Computed values

| formula | case | theory | remark | result |
|---|---|---|---|---|
| hydrogen-covered germanium (001)-2×1 surface with its in-plane lattice parameter changed by −1.5% | reaction H* + H* → H2(g) (recombinative desorption) with one atom from each of two neighbouring top atoms that aren't dimerised (GeH-H and GeH-H), 2.48 nm² surface cell | RPBE//r2SCAN+rVV10 | r2SCAN+rVV10 missed its lab check on barriers; a lower path may exist | reverse barrier (largest rise from a minimum to a saddle) 2.20 eV |
| C₃-back-bonded Si dangling bond near the polar-face interfaces of nitrided SiO<sub>2</sub> with 4H-SiC | 0.7 Å into the 4H-SiC from interface 1, the Si face, (0001), of 4H-SiC against nitrided SiO2, total charge 0, reaction: Si-H + HF → Si-F + H2 | r²SCAN | one path at one site in one model; the products have a lower arrangement; not checked against measurements | reverse barrier 2.62 eV; energy of reaction (final minus initial state) -0.95 eV |
| hydroxylated m-HfO<sub>2</sub>(001) with 7.6 bridging OH per nm² | reaction O-H* + O-SiH(NMe2)2* → (O)2SiH(NMe2)* + HNMe2 (later ligand exchange; following O-H* + SiH(NMe2)3 → O-SiH(NMe2)2* + HNMe2; the grafted Si is bonded to one O of the surface), 1.06 nm² supercell | HSE06-D3(BJ)//r2SCAN+rVV10 | r2SCAN+rVV10 missed its lab check on barriers; a higher saddle may lie on the way; a lower path may exist; the by-product is still bonded | E<sub>a</sub>,rev (from adsorbed products) 0.53 eV |
| clean silicon (111) surface with a 2×2 array of adatoms | reaction SbCl3(g) → SbCl2* + Cl* (dissociative adsorption; SbCl2 goes to the Si rest atom and Cl to the Si adatom) at an adatom and the nearest rest atom (bare Si and bare Si), 1.54 nm² surface cell | r2SCAN+rVV10 | this method missed its lab check on barriers; other bonds change too | reverse barrier 1.18 eV |
| NH<sub>2</sub>/NH-terminated β-Si<sub>3</sub>N<sub>4</sub>(0001) (6.0 NH<sub>2</sub> nm⁻², 6.0 NH nm⁻²) | reaction N-H* + SiCl4 → N-SiCl3* + HCl (first ligand exchange), 1.50 nm² surface cell | RPBE//r2SCAN+rVV10 | r2SCAN+rVV10 missed its lab check on barriers; a lower path may exist | reverse barrier (largest rise from a minimum to a saddle) -0.01 eV |